| Formula | Theory | Remark | Log10 of the forward rate constant in s⁻¹ (200 °C) | Log10 of the forward rate constant in s⁻¹ (300 °C) | Log10 of the forward rate constant in s⁻¹ (400 °C) | Log10 of the backward rate constant in s⁻¹ (300 °C, per site at unit coverages) |
|---|---|---|---|---|---|---|
| SiClCH3* → SiCH3* + Cl* on Ni(111) | harmonic transition-state theory on rev-vdW-DF2 | this method missed its lab check on barriers | 11.5 | 11.7 | 11.8 | 7.5 |